Computed values

SiO₂(101) (α-cristobalite, 4.9 single silanols/nm²), reaction O-Ta(NMe2)4* + H2O2 → O-Ta(NMe2)3(OOH)* + HNMe2 (co-reactant's ligand exchange; following O-H* + Ta(NMe2)5 → O-Ta(NMe2)4* + HNMe2; the grafted Ta is bonded to one O of the surface), 1.63 nm² cell by RPBE//r2SCAN+rVV10 (remark: not checked against measurements) -> ΔE_ads of the pre-reaction complex (negative when bound) -0.21 eV, energy of reaction ΔEr (reactants and products both separated) -0.88 eV, reaction energy from separated reactants to separated products at the most favorable site found -1.17 eV, reaction energy from isolated reactants to adsorbed products (before desorption) -1.04 eV, ΔE_des (gaseous product) 0.16 eV